Al$_{5}$ZnCo$_{4}$ (110) surface in P4/mmm, film thickness 8.0 Å; r²SCAN; DOS within ~0.2 eV of E$_{F}$: 0.588 states/eV per atom
Al$_{5}$CuNi$_{2}$Ti$_{2}$ (100) surface in P4/mbm, film thickness 17.4 Å; HSE06 (remark: doubtful: it includes the strain energy of another functional's geometry); surface energy γ: 2.0 J/m2
orthorhombic perovskite BTO, Cs substitutional on Ba (Cs$_\text{Ba}$), 1 in every 8 substituted; r²SCAN; cell parameter a: 3.957 Å; unit cell dimension b: 5.766 Å; c-axis lattice parameter: 5.808 Å; mean distance between the dopant and its 12 nearest neighbours: 2.942 Å; volumetric strain based on volume per atom: 1.747 %
Ga3Al5As8 in Pmm2, Sn substituting for Ga (site 2 of 2), 1 in 6; r²SCAN; computed widest band gap in the vicinity of the Fermi level: 1.426 eV; computed energy gap between occupied and unoccupied states: 0.000 eV
TiInTlF$_{6}$ in Cm; r²SCAN (remark: doubtful); m$_{e}$*: 5.14 m₀
Ga$_{6}$PSb$_{5}$ in Pmm2, Cd substitutional on Ga (Cd$_\text{Ga}$) (site 3 of 4), 1 in every 24 substituted; SOGGA11 (remark: doubtful: it includes the strain energy of another functional's geometry); ΔE$_{sub}$: 0.5 eV
Al$_{5}$NAs$_{3}$Sb in P1, Bi substitutional on Sb (Bi$_\text{Sb}$), 1 in every 4 substituted; AM05 (remark: doubtful: it includes the strain energy of another functional's geometry); ΔE$_{sub}$: 0.6 eV
HfCl2Br2 in P2/c, S substituting for Br, 1 in 12; rVV10; ΔE$_{sub}$: 2.3 eV
W$_{3}$Se$_{4}$STe in P1; r²SCAN+D3(BJ); atomic volume: 21 Å^3/atom
AlAu$_{2}$Sc in Fm$\bar{3}$m, neutral Al-site vacancy (V$_\text{Al}$), 32-atom supercell, elemental reference states; PET-MAD-S 1.6 (machine-learned potential); E$_{f}$: 1.6 eV
MgAgCu2 in I-4m2; EAM (force field); elastic constant C$_{11}$: 106.8 GPa; elastic constant C$_{12}$: 117.1 GPa; elastic constant C$_{13}$: 92.88 GPa; elastic constant C$_{33}$: 128.5 GPa; elastic constant C$_{44}$: 39.45 GPa
AlGaInAs$_{3}$ in C2, Bi substitutional on As (Bi$_\text{As}$) (next to 1 Al, 1 Ga and 2 In), 1 in every 18 substituted; PBEsol; ΔE$_{sub}$: 1.1 eV
CdI2-type silicon disulfide, 2D form, 2-layer-thick film; r²SCAN+rVV10; m$_{e}$*: 0.28 m₀
CaIrNiP2 in I-4m2, As substituting for P, 1 in 10; LDA (remark: doubtful: it includes the strain energy of another functional's geometry); ΔE$_{sub}$: 0.9 eV
Cu2CdGeTe4 in I-42m, Se substituting for Cd, 1 in 4; r²SCAN (remark: doubtful: the k-mesh, or the interpolation on it, may be too coarse); cell parameter a: 6.248 Å; c-axis lattice parameter: 11.84 Å
Zn$_{3}$Cd$_{2}$SSe$_{4}$ in R3m, neutral Cd-site vacancy (V$_\text{Cd}$) (next to 4 Se), 30-atom supercell, elemental reference states; r²SCAN; E$_{f}$: 3.4 eV